Computed values

With r2SCAN+rVV10, we obtain for MoO2Cl2 adsorbed on a full inhibitor layer of acetic acid (bound by AcOH + OH* → C2H3O2* + H2O; 6.7 per nm²) on non-crystalline HfO2 with 6.7 surface OH groups per square nanometer (1.19 nm² cell) (remark: one patch of a glass that a learned potential made) a shortest Mo–O distance between the molecule and an inhibitor (Mo in the molecule, O in the inhibitor) of 2.16 Å, a Mo height of the precursor above the pristine layer's top heavy atom of 0.4 Å and a net QTAIM (Bader) charge of the adsorbed species of -0.16 e.
With r2SCAN+rVV10, we obtain for MoO2Cl2 adsorbed on a full inhibitor layer of acetic acid (bound by AcOH + OH* → C2H3O2* + H2O; 3.9 per nm²) on non-crystalline Ta2O5 with 4.7 surface OH groups per square nanometer (1.27 nm² cell) (remark: one patch of a glass that a learned potential made; the slab has a lower form) a shortest Mo–O distance between the molecule and an inhibitor (Mo in the molecule, O in the inhibitor) of 2.14 Å, a Mo height of the precursor above the pristine layer's top heavy atom of -1.0 Å and a net QTAIM (Bader) charge of the adsorbed species of -0.15 e.
Calculations on tetrakis(dimethylamido)molybdenum adsorbed on a full inhibitor layer of acetic acid (bound by AcOH + OH* → C2H3O2* + H2O; 3.4 per nm²) on non-crystalline SiO2 with 4.1 surface OH groups per square nanometer (1.45 nm² cell) with r2SCAN+rVV10 (remark: one patch of a glass that a learned potential made; the slab has a lower form) yield a shortest Mo–O distance between the molecule and an inhibitor (Mo in the molecule, O in the inhibitor) of 2.21 Å, a Mo height of the precursor above the pristine layer's top heavy atom of 0.4 Å and a net QTAIM (Bader) charge of the adsorbed species of 0.18 e.